At the r2SCAN level, an O atom (bonded to 3 In and 1 Zn; 3.12 Å from the defect) at an O vacancy holding two H (charge +2; as one H on metal and a hydroxyl; the missing O was bonded to 4 Zn; nearest metals Zn at 1.9 Å, Zn at 1.9 Å, Zn at 2.0 Å, Zn at 2.0 Å and Ga at 3.6 Å) in amorphous indium gallium zinc oxide with an atomic ratio of In:Ga:Zn = 5:1:6 (remark: such values missed their lab check; a learned potential made the glass; the sign means little, as η is near 1) shows a ¹⁷O quadrupole coupling constant (C_Q) of 1.99 MHz and a η (EFG) of 0.96. At the HSE06 on r2SCAN geometries level, an O atom (bonded to 1 In, 2 Ga and 1 Zn; 3.56 Å from the defect) at interstitial H (charge -1; as a hydroxyl; nearest metals Ga at 2.5 Å, In at 2.7 Å, Ga at 2.9 Å, In at 2.9 Å and Ga at 3.1 Å) in amorphous indium gallium zinc oxide with an atomic ratio of In:Ga:Zn = 2:3:1 (remark: such values missed their lab check; a learned potential made the glass; metals trap two of the electrons, and in HSE06 such forms are almost never as stable as charge +1) shows a ¹⁷O quadrupole coupling constant (C_Q) of -3.27 MHz. At the r2SCAN level, an O atom (bonded to 2 In and 2 Zn; 3.47 Å from the defect) at an O vacancy (charge 0; the missing O was bonded to 5 Zn; nearest metals Zn at 1.7 Å, Zn at 1.8 Å, Zn at 2.0 Å, Zn at 2.1 Å and Zn at 2.5 Å) in indium zinc oxide (amorphous, 1 In per 2 Zn) (remark: such values missed their lab check; a learned potential made the glass; it may ionize in a larger cell) shows a ¹⁷O quadrupole coupling constant (C_Q) of -3.54 MHz and a η (EFG) of 0.33. According to r2SCAN, an O atom (bonded to 4 In; to 3 In without the defect; 3.92 Å from the defect) at an O vacancy (charge +2; the missing O was bonded to 3 In and 1 Ga; nearest metals Ga at 1.8 Å, In at 2.1 Å, In at 2.1 Å, In at 2.6 Å and Ga at 3.8 Å) in indium gallium oxide (amorphous, 2 In per 1 Ga) (remark: such values missed their lab check; a learned potential made the glass; includes a lasting rearrangement of the glass) has a ¹⁷O quadrupole coupling constant (C_Q) of 3.00 MHz and a η (EFG) of 0.87. At the LAK on r2SCAN geometries level, an O atom (bonded to 2 In and 2 Zn; 3.12 Å from the defect) at interstitial H (charge +1; as a hydroxyl; nearest metals Zn at 2.2 Å, Zn at 2.5 Å, In at 2.7 Å, In at 2.8 Å and Zn at 2.8 Å) in amorphous In-Zn oxide (In:Zn = 1:3) (remark: such values missed their lab check; a learned potential made the glass) shows a ¹⁷O quadrupole coupling constant (C_Q) of 1.46 MHz. According to r2SCAN with semicore states, an O atom (bonded to 3 Ga at 1.78 to 2.00 Å) in Ga2O3 with an amorphous structure (defect-free, quenched sample 5) (remark: such values missed their lab check; a learned potential made the glass) has a ¹⁷O quadrupole coupling constant (C_Q) of 5.34 MHz. At the LAK on r2SCAN geometries level, an O atom (bonded to 3 Ga at 1.86 to 1.95 Å) in indium gallium oxide (amorphous, 1 In per 2 Ga) (defect-free, quenched sample 4) (remark: such values missed their lab check; a learned potential made the glass) shows a ¹⁷O quadrupole coupling constant (C_Q) of 3.75 MHz. According to LAK on r2SCAN geometries, an O atom (bonded to 2 In and 2 Zn at 1.97 to 2.27 Å) in indium zinc oxide (amorphous, 1 In per 1 Zn) (defect-free, quenched sample 5) (remark: such values missed their lab check; a learned potential made the glass) has a ¹⁷O quadrupole coupling constant (C_Q) of 2.14 MHz. According to r2SCAN with semicore states, an O atom (bonded to 1 In and 2 Ga at 1.88 to 2.09 Å) in indium gallium oxide (amorphous, 1 In per 1 Ga) (defect-free, quenched sample 5) (remark: such values missed their lab check; a learned potential made the glass) has a ¹⁷O quadrupole coupling constant (C_Q) of 4.60 MHz. At the LAK on r2SCAN geometries level, an O atom (bonded to 3 Ga; 2.57 Å from the defect) at an O vacancy holding one H (charge +1; as H on metal; the missing O was bonded to 3 Ga; nearest metals Ga at 1.8 Å, Ga at 2.0 Å, Ga at 2.1 Å, Ga at 3.1 Å and Ga at 3.6 Å) in indium gallium oxide (amorphous, 1 In per 5 Ga) (remark: such values missed their lab check; a learned potential made the glass) shows a ¹⁷O quadrupole coupling constant (C_Q) of 4.55 MHz. At the r2SCAN level, an O atom (bonded to 2 Ga and 1 Zn; 3.52 Å from the defect) at interstitial H (charge -1; as a hydroxyl; nearest metals Ga at 2.4 Å, Ga at 2.6 Å, Ga at 2.9 Å, Zn at 3.0 Å and Ga at 3.1 Å) in amorphous Ga-Zn oxide (Ga:Zn = 2:1) (remark: such values missed their lab check; a learned potential made the glass; metals trap two of the electrons) shows a ¹⁷O quadrupole coupling constant (C_Q) of 4.70 MHz and a η (EFG) of 0.24. At the LAK on r2SCAN geometries level, an O atom (bonded to 1 Ga and 2 Zn at 1.85 to 1.93 Å) in amorphous In-Ga-Zn oxide (In:Ga:Zn = 1:1:4) (defect-free, quenched sample 5) (remark: such values missed their lab check; a learned potential made the glass) shows a ¹⁷O quadrupole coupling constant (C_Q) of 3.91 MHz. According to r2SCAN with semicore states, an O atom (bonded to 1 Ga and 3 Zn at 1.90 to 2.12 Å) in gallium zinc oxide (amorphous, 1 Ga per 2 Zn) (defect-free, quenched sample 5) (remark: such values missed their lab check; a learned potential made the glass; the sign means little, as η is near 1) has a ¹⁷O quadrupole coupling constant (C_Q) of -3.26 MHz. According to LAK on r2SCAN geometries, an O atom (neighbours Zn at 1.86 Å (which has 3 O), In at 2.12 Å (4 O), In at 2.15 Å (6 O); 2.6 Å from the defect) at an O vacancy with one H 2.6 Å away (charge -1; as H on metal; the missing O was bonded to 3 In; the metals nearest to the vacant site are In at 1.9 Å, In at 2.2 Å, In at 2.3 Å, In at 2.9 Å and Zn at 3.2 Å) in amorphous indium gallium zinc oxide with an atomic ratio of In:Ga:Zn = 10:1:1 (remark: such values missed their lab check; a learned potential made the glass; it may ionize in a larger cell; metals trap two of the electrons, and in HSE06 such forms are almost never as stable as charge +1) has a ¹⁷O quadrupole coupling constant (C_Q) of 5.10 MHz and a η (EFG) of 0.27. At the r2SCAN level, an O atom (bonded to 2 In and 1 Ga; 2.85 Å from the defect) at an O vacancy holding one H (charge +1; as H on metal; the missing O was bonded to 1 In, 1 Ga and 2 Zn; nearest metals Ga at 1.9 Å, Zn at 2.3 Å, In at 2.5 Å, Zn at 2.6 Å and Ga at 3.2 Å) in amorphous indium gallium zinc oxide with an atomic ratio of In:Ga:Zn = 3:2:1 (remark: such values missed their lab check; a learned potential made the glass; includes a lasting rearrangement of the glass) shows a ¹⁷O quadrupole coupling constant (C_Q) of 5.29 MHz and a η (EFG) of 0.56. According to HSE06 on r2SCAN geometries, an O atom (bonded to 3 In and 1 Zn; 3.49 Å from the defect) at interstitial H (charge -1; as H on metal; nearest metals In at 1.8 Å, In at 1.9 Å, In at 3.0 Å, In at 3.5 Å and Zn at 3.6 Å) in indium zinc oxide (amorphous, 5 In per 1 Zn) (remark: such values missed their lab check; a learned potential made the glass; usually not the lowest form at this charge) has a ¹⁷O quadrupole coupling constant (C_Q) of 2.73 MHz.